DFT results

According to PET-OMat-S (machine-learned potential), Ti3W (Cmcm) has an E_form of 0.04 eV atom⁻¹.
According to GGA-PBEsol, cubic AlNiGe (F-43m, no. 216) has an E_form of -0.45 eV atom⁻¹.
At the GGA-PBEsol level, tetragonal Al6VTa (P4/mmm, no. 123) shows an E_form of -0.30 eV atom⁻¹.
According to rVV10, triclinic IrLi2I3Br3 (P1, no. 1) has an E_form of -1.00 eV atom⁻¹.
According to GGA-PBEsol, orthorhombic CuSrO2 has an E_form of -1.78 eV atom⁻¹.
At the r²SCAN level, trigonal PtIrRaSe6 (P312, no. 149) shows an E_form of -0.55 eV atom⁻¹.
According to PET-MAD-S 1.6 (machine-learned potential), orthorhombic MoZrHfSi2 (Cmmm, no. 65) has an E_form of -0.87 eV atom⁻¹.
According to PET-OMAD-S (machine-learned potential), tetragonal Ir3VTi2 (P4/mmm, no. 123) has an E_form of -0.71 eV atom⁻¹.